Calculated properties

Task: estimate the r²SCAN+rVV10 with HSE06 band edges result for a Sr-for-K substitution (Sr_{K}) in RbKS [Pnma].
Answer: transition level above valence band (+1/0) 3.33 eV and transition level below conduction band (+1/0) 0.08 eV